crystal; case; functional; remark; quadrupole coupling C_Q of ⁷¹Ga [MHz]; field-gradient asymmetry η
amorphous GaZnO_x (Ga/Zn = 5/1); "Ga atom (bonded to 5 O; 3.15 Å from the defect) at an O vacancy holding two H (charge +2; as one H on metal and a hydroxyl; the missing O was bonded to 3 Ga; nearest metals Ga at 1.6 Å, Ga at 2.6 Å, Ga at 3.0 Å, Ga at 3.3 Å and Ga at 3.3 Å)"; r²SCAN; "such values missed their lab check; a learned potential made the glass; the sign means little, as η is near 1"; 9.3; 0.97